Calculated properties

Crystal & Space group & Case & Method & Remark & Result \\
\hline
Al1 In1 N10 Sc8 & P2/m, No. 10 & +4.5% biaxial strain in the (001) plane, other dimensions held & DFT (LDA) & doubtful & ΔE vs. the undeformed cell 69.42 meV atom⁻¹ \\
LaLuTa2O8 & C2 & -1.2% biaxial strain in the (100) plane & MACE-MPA-0 (machine-learned potential) & - & ΔE vs. the undeformed cell 2.978 meV atom⁻¹; mean biaxial stress (tension positive) -3.153 GPa \\
Hf4 Se7 Te1 & Pm, No. 6 & +2% biaxial strain in the (001) plane & PBE+D3(BJ) & - & ΔE vs. the undeformed cell 7.142 meV atom⁻¹; mean biaxial stress (tension positive) 2.201 GPa \\
Ge2 Si1 & I$\bar{4}$m2, No. 119 & +2% biaxial strain in the (110) plane & Tersoff (force field) & - & ΔE vs. the undeformed cell 8.021 meV atom⁻¹; mean biaxial stress (tension positive) 2.887 GPa \\
tetragonal lead titanate & P4mm, No. 99 & -1.2% biaxial strain in the (001) plane & TPSS & - & ΔE vs. the undeformed cell 2.693 meV atom⁻¹; mean biaxial stress (tension positive) -2.672 GPa \\
Mg6 S4 Sn1 Te3 & Immm, No. 71 & +1% biaxial strain in the (001) plane & PET-OMAD-S+D3(BJ) (machine-learned potential) & - & ΔE vs. the undeformed cell 1.549 meV atom⁻¹; mean biaxial stress (tension positive) 1.201 GPa \\
gallium tantalate & Cmc2$_1$, No. 36 & -1% biaxial strain in the (010) plane & PET-OMat-S (machine-learned potential) & - & ΔE vs. the undeformed cell 1.412 meV atom⁻¹; mean biaxial stress (tension positive) -1.840 GPa \\
Mo1 Se1 Te1 & P$\bar{3}$m1, No. 164 & -3.6% biaxial strain in the (0001) plane & PBE+D3(BJ) & - & ΔE vs. the undeformed cell 36.40 meV atom⁻¹; mean biaxial stress (tension positive) -7.774 GPa \\